DFT results

Calculations on TiAuIn2 [P4/mmm] with optB88-vdW yield a density of electronic states g(E) within roughly 0.2 eV on either side of the Fermi level of 0.578 states/eV per atom and an avg. Fermi velocity vF of 4.130 10⁵ m/s.

Calculations on ZnPtY₂ [Amm2] with DFT (r2SCAN) yield a density of electronic states g(E) within roughly 0.2 eV on either side of the Fermi level of 0.753 states/eV per atom, an avg. Fermi velocity vF of 3.377 10⁵ m/s, a Drude plasma energy ħω_p averaged over directions of 3.612 eV and a direction-averaged ρλ of 16.27 10⁻¹⁶ Ω m².

With DFT (r2SCAN), we obtain for VNb₃C₂N₂ [R3̄m] a density of electronic states g(E) within roughly 0.2 eV on either side of the Fermi level of 0.542 states/eV per atom.

With SOGGA, we obtain for ordered Zr₀.₅Hf₀.₅Ga₃ [P4/mmm] (remark: doubtful) a density of electronic states g(E) within roughly 0.2 eV on either side of the Fermi level of 0.459 states/eV per atom.

With r²SCAN+rVV10, we obtain for ZnSrSb [P6₃/mmc] a density of electronic states g(E) within roughly 0.2 eV on either side of the Fermi level of 0.447 states/eV per atom.

Calculations on WRuIr2 [I4/mmm] with SOGGA yield a density of electronic states g(E) within roughly 0.2 eV on either side of the Fermi level of 0.662 states/eV per atom and an avg. Fermi velocity vF of 4.691 10⁵ m/s.

Calculations on Nb2MoRu [P4/mmm] with hybrid DFT (HSE06) yield a density of electronic states g(E) within roughly 0.2 eV on either side of the Fermi level of 0.262 states/eV per atom and an avg. Fermi velocity vF of 8.306 10⁵ m/s.

Calculations on TaTiRu3Co3 [P4mm] with TM yield a density of electronic states g(E) within roughly 0.2 eV on either side of the Fermi level of 1.159 states/eV per atom.

Calculations on TaNbAsN [Pc] with optB88-vdW yield a density of electronic states g(E) within roughly 0.2 eV on either side of the Fermi level of 0.225 states/eV per atom.

Calculations on LaCd5 [P6/mmm] (on the lattice of LaAg5) with DFT (LDA) yield a density of electronic states g(E) within roughly 0.2 eV on either side of the Fermi level of 0.381 states/eV per atom.

With TASK, we obtain for LuPd4In [F-43m] (on the lattice of LuCu4In) a density of electronic states g(E) within roughly 0.2 eV on either side of the Fermi level of 0.434 states/eV per atom.

With HISS, we obtain for ZrAgAl2 [P4/mmm] a density of electronic states g(E) within roughly 0.2 eV on either side of the Fermi level of 0.278 states/eV per atom and an avg. Fermi velocity vF of 7.654 10⁵ m/s.